DFT results

With DFT (r2SCAN), we obtain for a rhodium interstitial defect in 4H-SiC (minimum-energy configuration at every charge state) (remark: the spin is unsure; not checked against measurements) a relaxation volume (charge state +1, electron reservoir at the VBM) of 15.2 Å3, a relaxation volume in charge state +1 with the Fermi level at the conduction band minimum of 15.6 Å3, a strain derivative of the defect formation energy, dE_f/dε, for biaxial tension in the (001) plane, q = +1, E$_{F}$ at the VBM of -467 meV/% and a first derivative of the defect formation energy with respect to tensile strain, [100] uniaxial stress, q = +1, Fermi level pinned at the top of the valence band of -187 meV/%.
With DFT-PBEsol, we obtain for interstitial Si in zinc-blende InP (F-43m) (in the lowest form on its migration path) (remark: a rival form or path lies close; the same calculation in r2SCAN missed its lab check) a relaxation volume (charge state +2, electron reservoir at the VBM) of 21.6 Å3 and a relaxation volume in charge state +2 with the Fermi level at the conduction band minimum of 47.3 Å3.
With DFT (r2SCAN), we obtain for interstitial Cl in Nb (Im-3m) a ΔV$_{rel}$, 216-site supercell of 19.8 Å3, a separation between the defect atom and its nearest Nb neighbour of 2.27 angstrom and a Bader charge on the Cl point-defect atom of -1.25 e.
Calculations on the complex formed by a substitutional titanium impurity at the magnesium site and a magnesium vacancy in periclase (MgO) (in the energetically most favorable arrangement on its migration route) with DFT (r2SCAN) (remark: not checked against measurements) yield a relaxation volume ΔV$_{rel}$ of the 0 charge state of 0.8 Å3.
Calculations on migration of the aluminum vacancy in TiAl$_{3}$ (No. 139) (diffusion of the material's own atoms) with DFT (r2SCAN) yield a ground-state relaxation volume of -1.8 Å3 and a relaxation volume at the saddle point of -1.1 Å3.
Calculations on a palladium interstitial defect in beta-Si$_{3}$N$_{4}$ (No. 176) (in the energetically most favorable arrangement on its migration route) with DFT-PBEsol (remark: not checked against measurements) yield a relaxation volume ΔV$_{rel}$ of the 0 charge state of 2.6 Å3.
With DD-r2SCAN, we obtain for the complex formed by a substitutional zinc dopant and a lithium interstitial defect in diamond cubic Si (No. 227) (minimum-energy configuration at every charge state) a relaxation volume (charge state -1, electron reservoir at the VBM) of 6.8 Å3, a relaxation volume in charge state -1 with the Fermi level at the conduction band minimum of 9.5 Å3, a strain derivative of the defect formation energy, dE_f/dε, for biaxial tension in the (001) plane, q = -1, E$_{F}$ at the VBM of -53 meV/%, a rate of change of the formation energy with uniaxial-stress tensile strain along [110], q = -1, Fermi energy at the valence band edge, lowest value over orientations of -30 meV/% and a formation energy change per unit tensile strain under [110] uniaxial stress, highest value over orientations, q = -1, E$_{F}$ at the valence band maximum of -20 meV/%.
With hybrid DFT (HSE06), we obtain for Ti on Hf's site next to interstitial N in monoclinic HfO2 (P21/c) (in its lowest form at each charge) (remark: not checked against measurements) a relaxation volume (charge state -1, electron reservoir at the VBM) of 2.7 Å3, a relaxation volume in charge state -1 with the Fermi level at the conduction band minimum of 2.6 Å3, a strain derivative of the defect formation energy, dE_f/dε, for biaxial tension in the (001) plane, q = -1, E$_{F}$ at the VBM of 66 meV/% and a first derivative of the defect formation energy with respect to tensile strain, [100] uniaxial stress, q = -1, Fermi level pinned at the top of the valence band of -42 meV/%.
Calculations on a hydrogen interstitial defect in θ-Al$_{2}$O$_{3}$ (No. 12) (in the energetically most favorable arrangement on its migration route) with DFT (r2SCAN) (remark: not checked against measurements) yield a relaxation volume (charge state +1, electron reservoir at the VBM) of 2.5 Å3 and a relaxation volume in charge state +1 with the Fermi level at the conduction band minimum of 9.7 Å3.
With HSEsol, we obtain for the complex formed by a substitutional hafnium impurity at the indium site and a substitutional lithium impurity at the zinc site in InGaZnO$_{4}$ (No. 10) (cation-ordered cell, minimum-energy defect configuration for every charge state) (remark: not checked against measurements) a relaxation volume (charge state +1, electron reservoir at the VBM) of -1.1 Å3 and a relaxation volume in charge state +1 with the Fermi level at the conduction band minimum of 2.5 Å3.
With DFT-PBEsol, we obtain for interstitial In in diamond-cubic Ge (Fd-3m) (in the lowest form on its migration path) (remark: a rival form or path lies close; the same calculation in r2SCAN missed its lab check) a relaxation volume (charge state +1, electron reservoir at the VBM) of 29.4 Å3 and a relaxation volume in charge state +1 with the Fermi level at the conduction band minimum of 36.5 Å3.
With hybrid DFT (HSE06), we obtain for a substitutional silver impurity at the germanium site in tetragonal GeO$_{2}$ (minimum-energy configuration at every charge state) (remark: not checked against measurements) a relaxation volume (charge state +1, electron reservoir at the VBM) of 5.1 Å3, a relaxation volume in charge state +1 with the Fermi level at the conduction band minimum of 13.5 Å3, a strain derivative of the defect formation energy, dE_f/dε, for biaxial tension in the (001) plane, q = +1, E$_{F}$ at the VBM of -64 meV/% and a first derivative of the defect formation energy with respect to tensile strain, [100] uniaxial stress, q = +1, Fermi level pinned at the top of the valence band of -18 meV/%.
With DFT (r2SCAN), we obtain for the complex formed by a substitutional carbon impurity at the nitrogen site and a boron vacancy in BN (No. 216) (minimum-energy configuration at every charge state) (remark: not checked against measurements) a relaxation volume (charge state -2, electron reservoir at the VBM) of 3.3 Å3, a relaxation volume in charge state -2 with the Fermi level at the conduction band minimum of 2.2 Å3, a strain derivative of the defect formation energy, dE_f/dε, for biaxial tension in the (001) plane, q = -2, E$_{F}$ at the VBM of -127 meV/%, a rate of change of the formation energy with uniaxial-stress tensile strain along [110], q = -2, Fermi energy at the valence band edge, lowest value over orientations of -130 meV/% and a formation energy change per unit tensile strain under [110] uniaxial stress, highest value over orientations, q = -2, E$_{F}$ at the valence band maximum of 3 meV/%.
With hybrid DFT (HSE06), we obtain for a substitutional titanium impurity at the silicon site in sinoite (Si$_{2}$N$_{2}$O) (minimum-energy configuration at every charge state) (remark: not checked against measurements) a relaxation volume (charge state -1, electron reservoir at the VBM) of 13.2 Å3 and a relaxation volume in charge state -1 with the Fermi level at the conduction band minimum of 3.9 Å3.
Calculations on a substitutional beryllium impurity at the zirconium site in monoclinic ZrO$_{2}$ (No. 14) (minimum-energy configuration at every charge state) with DD-r2SCAN (remark: not checked against measurements) yield a relaxation volume (charge state -2, electron reservoir at the VBM) of 6.1 Å3, a relaxation volume in charge state -2 with the Fermi level at the conduction band minimum of 5.5 Å3, a strain derivative of the defect formation energy, dE_f/dε, for biaxial tension in the (001) plane, q = -2, E$_{F}$ at the VBM of -60 meV/% and a first derivative of the defect formation energy with respect to tensile strain, [100] uniaxial stress, q = -2, Fermi level pinned at the top of the valence band of -125 meV/%.
Calculations on interstitial N in wurtzite AlN (P63mc) (in its lowest form at each charge) with DFT (r2SCAN) (remark: not checked against measurements) yield a relaxation volume (charge state -1, electron reservoir at the VBM) of 10.2 Å3, a relaxation volume in charge state -1 with the Fermi level at the conduction band minimum of 3.4 Å3, a strain derivative of the defect formation energy, dE_f/dε, for biaxial tension in the (001) plane, q = -1, E$_{F}$ at the VBM of -330 meV/%, a rate of change of the formation energy with uniaxial-stress tensile strain along [100], q = -1, Fermi energy at the valence band edge, lowest value over orientations of -152 meV/% and a formation energy change per unit tensile strain under [100] uniaxial stress, highest value over orientations, q = -1, E$_{F}$ at the valence band maximum of -49 meV/%.